Q: What does r2SCAN give for substitutional Ti on the Co site in Mn-Co-Ga compound Mn₂CoGa (space group F4̄3m) (25% Ti) (remark: doubtful)?
A: The lattice constant a is 5.960 Å, the mean distance from the doped site to its 8 nearest neighbours is 2.655 Å and the change in volume per atom is 3.429 %.

Task: estimate the PBEsol result for a neutral Ir-on-Hf antisite defect in HfIr₃B₄ (hafnium iridium boride) (space group P6₃/m) (32-atom cell).
Answer: density of states within about 0.4 eV of the Fermi level 0.263 states/eV per atom

Q: What does MACE-MPA-0 (machine-learned potential) give for Sc₅BiSb₃Te (space group Cm)?
A: The shear modulus (Hill average) is 40.54 GPa, the Young's modulus (Hill average) is 100.2 GPa, the highest zone-centre vibration of the computed cell is 196.9 cm⁻¹, the energy of mixing from Sc5Bi4Te and Sc5Sb4Te in the I4/m structure is 1.319 meV/atom, the Poisson's ratio (Hill average) is 0.235 and the longitudinal speed of sound in a polycrystal is 4.447 km/s.

Q: What does PBEsol give for lithium gallium sulfide (LiGaS₂) (space group I4̄2d)?
A: The elastic constant C33 is 63.75 GPa, the elastic constant C44 is 32.19 GPa, the highest zone-centre vibration of the computed cell is 384.8 cm⁻¹, the Poisson's ratio (Hill average) is 0.312, the longitudinal speed of sound in a polycrystal is 5.079 km/s and the transverse speed of sound in a polycrystal is 2.653 km/s.

Q: What does r2SCAN+rVV10 give for a neutral H interstitial in NiRhF6 (space group P312) (24-atom cell, from the pure elements) (remark: doubtful: it includes the strain energy of another functional's geometry)?
A: The formation energy is -1.21 eV.

Task: estimate the r2SCAN result for a neutral Ni-on-Si antisite defect in CaNi₃Si₂ (calcium nickel silicide) (space group P6/mmm) (36-atom cell).
Answer: mean outward shift of the defect site's first shell of neighbours 0.066 Å and largest shift of a host atom 0.070 Å

Task: estimate the LDA result for a two-dimensional crystal of germanium monotelluride (GeTe) (space group R3̄m) (2 layers) (remark: doubtful: the gap is so narrow that the bands may be crossed or inverted).
Answer: theoretical smallest direct gap 0.317 eV

Q: What does r2SCAN give for SnPb₅S₃TeSe₂ (space group Cm)?
A: The volume is 28.9 Å³/atom.